HSE06 predicts that substitutional Nb on the Al site in alpha-AlF3 [R-3c, #167] has a nearest-neighbour Nb–F distance, charge state +2 of 1.88 Å, a displacement of Nb from the lattice site in charge state +2 of 0.00 Å, a nearest-neighbour Nb–F distance, charge state +1 of 1.95 Å, a displacement of Nb from the lattice site in charge state +1 of 0.00 Å, a nearest-neighbour Nb–F distance, charge state 0 of 2.02 Å and a displacement of Nb from the lattice site in charge state 0 of 0.00 Å.
r2SCAN-D4//ωB97X-D3(BJ) predicts that the gas-phase addition reaction between MoO2(acac)2 and H2O that gives MoO(acac)2(OH)2 (acac: acetylacetonate) (remark: not checked against measurements) has a ΔH_r(T = 298 K) of 36.0 kJ/mol.
HISS predicts that substitutional Sn on the In site complexed with substitutional Li on the Zn site in monoclinic InGaZnO4 [P2/m, #10] (cations ordered, In site, first shell of 6 O with mean distance 2.19 Å, m_tot = 1 μB at q = +1 and 0 μB at q = 0, metastable (not lowest-energy) state at q = +1) (remark: the pair isn't bound at some charges; from an extrapolated curve; such barriers missed their lab check, and real ones can be far lower) has a Marcus electron-capture barrier, q = +1 of 0.77 eV, a height of the crossing point above the initial-state minimum in the configuration coordinate diagram, hole capture at q = 0 of 0.05 eV and an activation barrier for capture of a hole at charge 0, Marcus model of 0.06 eV.
r²SCAN gives a Sn vacancy complexed with substitutional Y on the Sn site in α-SnO (in the q = -1 charge state) a QTAIM charge of a single O atom 0.7 Å away from the defect centre of -1.35 e, a QTAIM charge of a single Sn atom 2.2 Å away from the defect centre of 1.35 e, a QTAIM charge of a single Sn atom 2.6 Å away from the defect centre of 1.30 e, a QTAIM charge of a single O atom 2.7 Å away from the defect centre of -1.29 e, a QTAIM charge of a single O atom 3.2 Å away from the defect centre of -1.31 e and a QTAIM charge of a single O atom 3.3 Å away from the defect centre of -1.32 e.
r²SCAN predicts that PtAl2 [Fm-3m] (fluorite-type structure, in tension along [210], other stresses relaxed) has a lowest vibrational frequency of a small supercell strained 7.5% in tension (rigid translations removed, imaginary shown as negative) of 1.30 THz.
r²SCAN gives a Zn atom (with a share of the trapped electrons; neighbours O at 1.93, 1.97 and 2.16 Å; nearest metal Zn at 2.38 Å; 1.95 Å from the defect) at an O vacancy (charge 0; the missing O was bonded to 5 Zn; nearest metals Zn at 1.9 Å, Zn at 2.0 Å, Zn at 2.1 Å, Zn at 2.4 Å and Zn at 2.6 Å) in amorphous gallium zinc oxide with an atomic Ga:Zn ratio of 1:5 (remark: a learned potential made the glass) an increase in s-electron count within the atomic sphere relative to the same atom without the defect of 0.07.
PBEsol ΔSCF on r2SCAN+rVV10 geometries predicts that a Cl atom (bonded to 3 Co of the surface; one of 3 alike) of reacted PCl3 (split into P (on Co) and 3 × Cl (on Co)) on pristine Co(0001) (1.19 nm⁻² coverage) (remark: not checked against measurements; other products may be lower) has a Cl 2p3/2 binding energy shift relative to Cl bonded to P in gas-phase PCl3 (work function of the adsorbate-free surface added) of -2.64 eV.
r2SCAN+rVV10 gives the polar Pca2₁ phase of Hf0.25Zr0.75O2 with 12.5 cat.% La and compensating vacancies on 3.12% of O sites (σ = 0, Zr21Hf7La4O62 SQS (one configuration), homogeneous P reversal through Pbcm, O anions traversing the metal planes) (remark: the polar phase is strongly distorted; includes an atom's hop to another site) a volume per cation site at the transition state of 34.64 Å³ and a calculated bandgap energy (at the transition state) of 3.6 eV.
HSE06 gives substitutional Be on the B site complexed with substitutional Al on the B site in h-BN [P63/mmc, #194] (at the measured lattice, charge +1, spin 1, about C1 symmetry, nucleus: N with 2 B at 1.42 to 1.44 Å and 1 Al at 1.78 Å, 2.83 Å from the atom with the most spin) an a_iso(¹⁴N) of 3.41 MHz, a ¹⁴N anisotropic hyperfine constant b (A∥ = a + 2b) of 5.27 MHz, a ¹⁴N nuclear quadrupole coupling constant of -2.01 MHz, a η of 0.89, a Voronoi spin population of the atom of 0.207 electrons and an integrated s spin density inside the atomic PAW sphere of 0.005 electrons.
r2SCAN ΔSCF gives an O atom (neighbours Ga at 1.86 Å (which has 4 O), Ga at 1.94 Å (5 O), Zn at 2.05 Å (5 O), In at 2.36 Å (6 O); 2.26 Å from the defect) at an O vacancy (charge +2; the missing O was bonded to 1 In, 2 Ga and 1 Zn; nearest metals In at 2.3 Å, Ga at 2.3 Å, Ga at 2.4 Å, Zn at 2.9 Å and Ga at 3.0 Å) in non-crystalline In–Ga–Zn oxide with [In]:[Ga]:[Zn] = 3:2:1 (remark: not checked against measurements; a learned potential made the glass; without the cell's charged background, about 0.2 eV higher per unit of positive charge) a core-electron binding energy shift ΔCEBE of O 1s from the O mean in the defect-free film of 0.59 eV.
HSE06 gives an In vacancy near the interface of Al2O3 on cation-terminated In0.5Ga0.5As(001) (3.3 Å into the In0.5Ga0.5As from interface 2, the lower cation-terminated (001) face of In0.5Ga0.5As against Al2O3, at a site bonded to 4 As) (remark: one site in one model; the defect moves or rebonds away from this site) a total spin magnetic moment (q = +3) of 0.00 Bohr magnetons and a R_min(As-As) across the vacancy (charge +3) of 2.49 Å.
rev-vdW-DF2//r2SCAN+rVV10 gives the reaction La(OiPr)2* + F* + iPrOH(g) → La(OiPr)3* + HF(g) at a top La atom (originally bonded to 9 F) on LaF3(0001) (1.33 nm² surface cell) (remark: not checked against measurements) a ΔE_rxn for the ligand-uptake step of 0.46 eV.
r2SCAN ΔSCF on HSE06 geometries predicts that a C atom (bonded to 3 Si at 1.79 to 1.80 Å; 2.0 Å from the defect's centre; 5.9 Å into the 4H-SiC from the interface at the C face (000-1) of 4H-SiC) at a Si vacancy (charge -2; spin moment 2 μB; 3.8 Å into the 4H-SiC from the interface at the C face (000-1) of 4H-SiC) in a stack of 4H-SiC with SiO2 films on its polar faces (remark: atoms' shifts narrowly missed their lab check; one small model of the interface; the mean of any spin-split line) has a ΔBE (C 1s, same atom, with defect minus without) of -2.57 eV.
r2SCAN+rVV10 predicts that the band of the O-H stretch of OH bonded to B (one mode per cell) at the reacting site before the step B-O-H* + HfCl4 → B-O-HfCl3* + HCl (earlier: BCl3 binds at O-H and loses Cl as HCl, then H2O replaces the grafted group's Cl with OH, releasing HCl (twice)) on low-cristobalite SiO2(101) (single-silanol coverage: 4.9 nm⁻²) (cell area 1.6 nm²) (remark: not checked against measurements) has an IR band intensity per simulation cell (electric field along the surface normal) of 36 km/mol.
LAK on r2SCAN geometries gives an O atom (bonded to 2 Ga and 1 Zn; 2.68 Å from the defect) at an O vacancy holding one H (charge +1; as H on metal; the missing O was bonded to 1 Ga and 3 Zn; nearest metals Zn at 1.6 Å, Ga at 2.3 Å, Zn at 2.5 Å, Ga at 3.0 Å and Zn at 3.2 Å) in non-crystalline In–Ga–Zn oxide with [In]:[Ga]:[Zn] = 1:3:6 (remark: such values missed their lab check; a learned potential made the glass) an oxygen-17 quadrupolar coupling C_Q of 3.45 MHz.
HSE06 on r2SCAN+rVV10 geometries gives Ti-doped tetragonal HfO2 (P42/nmc) with 12.5% of the cation sites substituted (in-plane lattice fixed to the polar phase's (111) plane at -2% biaxial strain, most stable orientation of this phase, one Hf28Ti4O64 special quasirandom structure) (remark: not checked against measurements; the tetragonal cell is distorted, and is tetragonal only on average) a highest occupied level relative to that of the polar Pca2_1 film, aligned at the anions of -0.09 eV and a conduction-band-minimum shift from the polar Pca21 film's value, anion-aligned of -0.07 eV.